Calculated properties

At the MACE-MPA-0+D3(BJ) (machine-learned potential) level, HfSeH2 (R-3m, No. 166) (remark: without LO-TO splitting) shows a highest optical phonon frequency at Γ of 1310 cm⁻¹.

At the SevenNet-l3i5 (machine-learned potential) level, ordered Ta0.5Nb0.5N (Imm2, No. 44) (remark: without LO-TO splitting) shows a highest optical phonon frequency at Γ of 484 cm⁻¹.

According to PET-MAD-S 1.6+D3(BJ) (machine-learned potential), Cs3ClBr2 (P-3m1) (remark: without LO-TO splitting) has a highest optical phonon frequency at Γ of 129 cm⁻¹.

At the PET-MAD-S 1.6 (machine-learned potential) level, CaPdBN (P4/nmm, No. 129) (remark: without LO-TO splitting) shows a highest optical phonon frequency at Γ of 1370 cm⁻¹.

At the MACE-MPA-0+D3(BJ) (machine-learned potential) level, CaInO2Cl (C2/m, No. 12) (remark: without LO-TO splitting) shows a highest optical phonon frequency at Γ of 559 cm⁻¹.

At the PBEsol level, Ir3Zn2 (R-3m) (remark: without LO-TO splitting) shows a highest optical phonon frequency at Γ of 247 cm⁻¹.

At the SevenNet-0 (machine-learned potential) level, YCuBC (P4/nmm, No. 129) (remark: without LO-TO splitting) shows a highest optical phonon frequency at Γ of 1017 cm⁻¹.

According to PET-OMat-S (machine-learned potential), ScNbCo2Sb2 (Pmn21) (remark: without LO-TO splitting) has a highest optical phonon frequency at Γ of 282 cm⁻¹.